Simulation summary

Formula; System; Theory; Remark; Result
reaction Ru(chd)(CO)3* → Ru(cyclo[CH2CHCHCHCHCH])(CO)3* + H* on Ru(10-15) precovered with 1.2 chd per nm²; 1.69 nm² cell, chd: 1,3-cyclohexadiene; harmonic transition-state theory on RPBE//rev-vdW-DF2; "an adsorbed state may be short-lived; no saddle, as the path falls straight to the products; may be too fast, as any rise to the separated fragments isn't counted"; "base-10 logarithm of the forward reaction rate constant in s⁻¹ at 200 °C 9.2; base-10 logarithm of the forward reaction rate constant in s⁻¹ at 300 °C 9.9; base-10 logarithm of the forward reaction rate constant in s⁻¹ at 400 °C 10.3"
HCOOH* → HCO* + OH* on CH2CHCH2/Mo(110) (CH2CHCH2 precoverage = 2.7 nm⁻²); periodic surface cell of 1.12 square nanometres; harmonic transition-state theory on RPBE//rev-vdW-DF2; -; "base-10 logarithm of the forward reaction rate constant in s⁻¹ at 200 °C 9.7; base-10 logarithm of the forward reaction rate constant in s⁻¹ at 300 °C 10.4; base-10 logarithm of the forward reaction rate constant in s⁻¹ at 400 °C 10.8"
reaction Rh(acac)(cod)* → Rh(cod)* + acac* on Rh(211) precovered with 11.2 B per nm²; 1.78 nm² cell, acac: acetylacetonate, cod: 1,5-cyclooctadiene; harmonic transition-state theory on RPBE//rev-vdW-DF2; "the surface itself rearranges; may be too fast, as any rise to the separated fragments isn't counted; the reactant is unbound in this method, so this means little"; "base-10 logarithm of the forward reaction rate constant in s⁻¹ at 200 °C 10.6; base-10 logarithm of the forward reaction rate constant in s⁻¹ at 300 °C 11.1; base-10 logarithm of the forward reaction rate constant in s⁻¹ at 400 °C 11.4"
the reaction Ir(acac)3* → Ir(acac)2* + acac* on Ir(111) precovered with 7.4 Si per nm²; 1.61 nm² cell, acac: acetylacetonate; harmonic transition-state theory on rev-vdW-DF2; "this method missed its lab check on clean surfaces' barriers; DFT didn't follow the whole path; may be too fast, as any rise to the separated fragments isn't counted"; "base-10 logarithm of the forward reaction rate constant in s⁻¹ at 200 °C -1.1; base-10 logarithm of the forward reaction rate constant in s⁻¹ at 300 °C 1.6; base-10 logarithm of the forward reaction rate constant in s⁻¹ at 400 °C 3.4; reactive sticking coefficient at 300 °C (log10) -0.6"
NH3* dissociation to NH2* + H* on the RuAl(110) surface exposing both Al and Ru; -; harmonic transition-state theory on rev-vdW-DF2; this method missed its lab check on barriers; "base-10 logarithm of the forward reaction rate constant in s⁻¹ at 200 °C 1.7; base-10 logarithm of the forward reaction rate constant in s⁻¹ at 300 °C 3.5; base-10 logarithm of the forward reaction rate constant in s⁻¹ at 400 °C 4.7; log10 of the site-normalized backward rate constant in s⁻¹ at unit coverages, 300 °C 1.6; reactive sticking coefficient at 300 °C (log10) -3.1"
elementary reaction MoO2Cl2(ads) + SiI3(ads) → MoO2Cl(ads) + SiClI3(ads) on Si-terminated hex-MoSi2(10-11); -; harmonic transition-state theory on optB88-vdW//rev-vdW-DF2; "the same calculation in rev-vdW-DF2 missed its lab check on barriers; the surface itself rearranges; an adsorbate has partly split; a lower path, on which other bonds change too, may exist"; "log10(kf/s⁻¹) at 200 °C, per site at unit coverages -8.9; log10(kf/s⁻¹) at 300 °C, per site at unit coverages -5.1; log10(kf/s⁻¹) at 400 °C, per site at unit coverages -2.4"
F atom transfer from adsorbed AlF2I to the Al-terminated NiAl(100) surface, leaving AlFI*; -; harmonic transition-state theory on RPBE//rev-vdW-DF2; -; "base-10 logarithm of the forward reaction rate constant in s⁻¹ at 200 °C 8.3; base-10 logarithm of the forward reaction rate constant in s⁻¹ at 300 °C 9.1; base-10 logarithm of the forward reaction rate constant in s⁻¹ at 400 °C 9.7; log10 of the site-normalized backward rate constant in s⁻¹ at unit coverages, 300 °C 8.6; reactive sticking coefficient at 300 °C (log10) 0.0"